r2SCAN meta-GGA run on Zn3Au2Sr2 [C2/m, no. 12] finished: shortest Au–Zn distance = 2.68 Å, shortest Sr–Au distance = 3.19 Å
r2SCAN meta-GGA run on ordered Zr0.75Ti0.25 [Pmmn, no. 59] finished: density of states at the Fermi level = 0.86 per eV per atom